Formula	Symmetry	System	Functional	Remark	Formation energy [eV]
VO	P4/nmm	neutral H interstitial, 32-atom cell, O-rich	DFT-PBEsol	doubtful: the cells may differ in a second way, such as a distortion that only some of them made, so their differences needn't come from the stated change	1.41
SrTeO4	I41/a	neutral O vacancy, 24-atom cell, from the pure elements	DFT (r2SCAN)	-	1.36
Ti₂NbZn	I4/mmm	neutral Ti antisite on the Zn site, 36-atom simulation cell, with respect to the elemental phases	DFT-PBEsol	-	0.90
ordered AlP₀.₅As₀.₂₅Sb₀.₂₅	I-4	neutral Al antisite on the As site, 40-atom simulation cell, with respect to the elemental phases	DFT (r2SCAN)	-	3.84
Ca₃TaN₃	Cmcm	neutral Ta self-interstitial, 28-atom simulation cell, with respect to the elemental phases	hybrid DFT (HSE06)	doubtful: it includes the strain energy of another functional's geometry	5.48
MgTa₂Pd₉	P4/mmm	neutral Ta antisite on the Pd site (site 3 of 4), 24-atom simulation cell, with respect to the elemental phases	MS-PBEl	doubtful: it includes the strain energy of another functional's geometry	1.11
SnSSe	-	neutral Sn vacancy (next to 4 S and 2 Se) in a sheet, 24-atom simulation cell, with respect to the elemental phases	DFT-PBEsol	-	3.89
ordered Hf₀.₂₅Zr₀.₇₅P	Pm-3m	neutral P antisite on the Hf site, 32-atom simulation cell, with respect to the elemental phases	r2SCAN+SOC	doubtful	4.45
Ta₃W₅C₃N₅	Pm	neutral N vacancy (site 4 of 5), 32-atom simulation cell, with respect to the elemental phases	PET-MAD-S 1.6 (machine-learned potential)	doubtful: it relaxed to a cell whose proportions differ from the given one's by over 8%	0.87
Ca₂Pd₃NiAs₄	P-4m2	neutral Ni self-interstitial, 30-atom simulation cell, with respect to the elemental phases	optB86b-vdW	doubtful: it includes the strain energy of another functional's geometry	0.86
Pb₃Bi₂S₆	P-1	neutral S vacancy (site 7 of 7), 44-atom simulation cell, with respect to the elemental phases	PET-OMAD-S (machine-learned potential)	-	1.82
Ti₅Au₂Al	I4/mmm	neutral Au vacancy, 32-atom simulation cell, with respect to the elemental phases	DFT (r2SCAN)	-	2.12
ordered Mg₀.₅Cd₀.₅S₀.₇₅Se₀.₂₅	R3m	neutral S vacancy (site 1 of 3), 32-atom simulation cell, with respect to the elemental phases	SevenNet-l3i5 (machine-learned potential)	-	3.74
Pt₉Cu₂Ga	P4/mmm	neutral Pt vacancy (site 1 of 4), 48-atom simulation cell, with respect to the elemental phases	optPBE-vdW	doubtful: it includes the strain energy of another functional's geometry	0.19
Pd₁₄CuBi	Amm2	neutral Pd vacancy (site 3 of 7), 32-atom simulation cell, with respect to the elemental phases	r2SCAN+SOC	-	1.00
BaZrP₂	R-3m	neutral interstitial Li atom, 28-atom simulation cell, with respect to the elemental phases	r2SCAN+SOC	-	-0.21
TiCu2Al3	Pm	neutral Ti-on-Al antisite (site 1 of 3), 24-atom cell, from the pure elements	DFT (LDA)	doubtful: it includes the strain energy of another functional's geometry	0.23
Mg2Ir5B2As	P4/mbm	neutral Mg-on-Ir antisite (14-fold site), 40-atom cell, from the pure elements	hybrid DFT (HSE06)	doubtful: it includes the strain energy of another functional's geometry	1.20
Ni7B3	P63mc	neutral B-on-Ni antisite (site 2 of 3), 40-atom cell, Ni-rich	r2SCAN+rVV10	-	2.85
LiLa₂RuO₆	P2₁/c	neutral O self-interstitial, 40-atom simulation cell, with respect to the elemental phases	MACE-MPA-0 (machine-learned potential)	not the ground state	1.16
La₂Ru₃RhGe₄	P-4m2	neutral La self-interstitial, 30-atom simulation cell, with respect to the elemental phases	PET-OMat-S (machine-learned potential)	-	5.02
Nb₂Ru	P-3m1	neutral Nb vacancy (next to 2 Nb and 6 Ru), 54-atom host supercell, Ru-rich regime	OFR2	doubtful: it includes the strain energy of another functional's geometry	2.66
ordered Sc₀.₈₇₅Ga₀.₁₂₅N	C2/m	neutral interstitial H atom, 32-atom simulation cell, with respect to the elemental phases	PET-OMat-S (machine-learned potential)	-	0.74
Sc6IrO12	R-3	neutral O vacancy (3-fold site), 38-atom cell, from the pure elements	SevenNet-0 (machine-learned potential)	-	1.51